Q: What does DFT-PBE give for BiInN2 in #123?
A: The ρ_calc is 9.543 g/cm3, the average nearest-neighbour interatomic distance is 2.474 Å, the unit-cell parameter a is 3.517 Å, the lattice parameter c is 4.948 Å and the mean Bi-site bond distance (CN = 6) is 2.483 Å.

Q: What does DFT-r2SCAN give for Zr3HfO8 in P4/mmm (at 4.5 GPa)?
A: The V/N is 10.8 Å^3/atom.

Task: estimate the DFT-r2SCAN result for ordered Si0.5Ge0.5 in #15.
Answer: calculated band gap 0.00 eV
As measured, Si0.5Ge0.5 (alloy, amorphous) has an optical gap of 1.43 eV (film, hydrogenated a-Si,Ge:H, about 50 at.% Ge, magnetron sputtered, Tauc plot).

Task: estimate the vdW-DF-cx result for ordered In0.5Ga0.5S in #187 (-1.5% axial strain in the [1-100] direction).
Answer: directionally averaged hole effective mass (harmonic mean) 0.355 m0